Calculated properties

Formula  System  Theory  Remark  Core-level Zr 3d5/2 binding energy (from the vacuum level, calibrated to one measured line) [eV]
hydroxylated m-ZrO2(001) at a bridging OH coverage of 7.5 nm⁻²  surface Zr atom (bonded to 6 O; 1.2 Å below the surface's top heavy atom; one of 4 alike)  r2SCAN ΔSCF on r2SCAN+rVV10 geometries  its lab check passed, but had no case like this; its calibration, in a metal, may not carry over; less sure for a transition metal in a compound  186.58